Calculated properties

- perovskite RbUO₃: r2SCAN+U nearest-neighbour U–O distance 2.17 Å, nearest-neighbour Rb–O distance 3.07 Å
- Cu2ScF8 [C2/m]: r2SCAN (remark: has imaginary modes) frequency of the most unstable phonon mode -70 cm-1